r²SCAN gives the (001) surface plane of NpAs [Fm3̄m, no. 225] (8.6 Å thick film) a N(E) within ~0.2 eV of EF of 1.014 states/eV per atom, a spin polarization ratio near the Fermi energy of 95.56 % and a maximum local spin moment of 3.690 Bohr magnetons.

r2SCAN+SOC predicts that the (110) surface plane of RhPt₂Al₃ [P4/mmm, no. 123] (10.3 Å thick film) has a N(E) within ~0.2 eV of EF of 0.300 states/eV per atom.

SOGGA gives the (11-20) surface of RhCu2Al3 [P-3m1] (4.2 Å film) (remark: doubtful) a N(E) within ~0.2 eV of EF of 0.390 states/eV per atom.

r²SCAN predicts that the (100) surface plane of MgNi₂Si₂ [I4/mmm, no. 139] (5.7 Å thick film) has a N(E) within ~0.2 eV of EF of 0.458 states/eV per atom.

HSE predicts that the (101̄0) surface plane of Zr₃Co₂PtAl₃ [P6̄2m, no. 189] (12.0 Å thick film) has a N(E) within ~0.2 eV of EF of 0.529 states/eV per atom.

HSE predicts that the (0001) surface plane of Rh₇Co₂ [P3̄1m, no. 162] (12.8 Å thick film) (remark: not the ground state) has a N(E) within ~0.2 eV of EF of 0.535 states/eV per atom, a spin polarization ratio near the Fermi energy of -15.15 % and a maximum local spin moment of 2.493 Bohr magnetons.

HSE predicts that the (100) surface plane of TaNbNi [Fddd, no. 70] (3.8 Å thick film) (remark: doubtful: the average over energy may be far from the value at the Fermi level itself, and can even change the other way) has a N(E) within ~0.2 eV of EF of 0.714 states/eV per atom.

DFT-LDA predicts that a (100) slab of BaPdInSn₂ (thickness t ≈ 10 Å (ordered-cell indices), Al substitution at the outermost In sites) has a N(E) within ~0.2 eV of EF of 0.575 states/eV per atom.

GGA-PBEsol gives a (112̄0) slab of BaMgAu₂ (thickness t ≈ 14 Å (ordered-cell indices), Ag substitution at the outermost Au sites) a N(E) within ~0.2 eV of EF of 0.552 states/eV per atom.

DFT-LDA predicts that the (110) surface of Ca4ZnAl [P4/mmm] (10.4 Å film) (remark: doubtful) has a N(E) within ~0.2 eV of EF of 0.891 states/eV per atom.

vdW-DF-cx gives the (101) surface plane of NiCu₄ [I4/mmm, no. 139] (7.4 Å thick film) a N(E) within ~0.2 eV of EF of 0.698 states/eV per atom.

r²SCAN predicts that the (110) surface plane of Au₅AgZn₄ [P4/mmm, no. 123] (4.3 Å thick film) has a N(E) within ~0.2 eV of EF of 0.326 states/eV per atom.

DFT-LDA predicts that the (112̄0) surface plane of ScAuIn [P6̄m2, no. 187] (7.0 Å thick film) has a N(E) within ~0.2 eV of EF of 0.826 states/eV per atom.

r2SCAN+D3(BJ) predicts that the (112̄0) surface plane of La₃ZnN [R3̄c, no. 167] (10.6 Å thick film) has a N(E) within ~0.2 eV of EF of 0.761 states/eV per atom.

DFT-LDA predicts that the (100) surface plane of Ti₄Fe [I4/m, no. 87] (14.1 Å thick film) has a N(E) within ~0.2 eV of EF of 1.264 states/eV per atom.

HSE12s predicts that the (100) surface plane of Mg₄PtCu [I422, no. 97] (9.6 Å thick film) has a N(E) within ~0.2 eV of EF of 0.369 states/eV per atom.